With DFT (r2SCAN), we obtain for an O atom (bonded to 1 In, 1 Ga and 1 Zn; 2.71 Å from the defect) at an O vacancy holding one H (charge +1; as H on metal; the missing O was bonded to 2 In, 1 Ga and 1 Zn; nearest metals Ga at 1.6 Å, Zn at 2.0 Å, In at 2.2 Å, In at 2.6 Å and Zn at 3.3 Å) in a-InGaZnO4 obtained at a quenching rate of 3 K ps⁻¹ (remark: not checked against measurements; a learned potential made the glass; without the cell's charged background, about 0.2 eV higher per unit of positive charge; with the core hole its sign may differ) an O 1s binding energy shift without final-state effects, relative to the O average in the defect-free film of 0.09 eV and an O 1s binding energy shift without final-state effects, relative to the same atom in the absence of the defect of 0.30 eV.